Simulation summary

Compound & System & Method & Remark & Electric quadrupole coupling constant C_Q of the ²H nucleus [MHz] & Asymmetry parameter η of the electric field gradient tensor \\
\hline
a-InGaZnO4 at a low density of 5.53 g/cm³ & H atom (of a hydroxyl; nearest O at 0.972 and 2.63 Å; its O has Zn at 2.02 Å (which has 4 O), Zn at 2.06 Å (4 O), Zn at 2.10 Å (4 O)) at interstitial H (charge -1; as a hydroxyl; nearest metals Zn at 2.4 Å, Zn at 2.5 Å, Zn at 2.6 Å, In at 3.3 Å and Ga at 3.4 Å) & HSE06 on r²SCAN geometries & such values missed their lab check, which had only other elements; a learned potential made the glass; it may ionize in a larger cell; metals trap two of the electrons, and in HSE06 such forms are almost never as stable as charge +1; includes a lasting rearrangement of the glass & 0.284 & 0.02 \\